Computed values

Within PBEsol0+SOC, SrAsH (P21/m) (remark: without LO-TO splitting) is found to have a top zone-centre optical mode of 1998 1/cm.